At the r2SCAN level, LuTe<sub>2</sub> [P4/nmm, tetragonal] shows an average volume per atom of 28 Å³ per atom.
According to PBE, a sheet of InSbSeTe2 (on the lattice of BiSbSeTe2) has a frequency of the lowest Γ-point optical mode (negative values denote imaginary frequencies) of 30.36 cm⁻¹.